Calculated properties

monoclinic NaGeB3 (No. 8) by DD-RSH-CAM with spin-orbit coupling => computed band gap 2.6 eV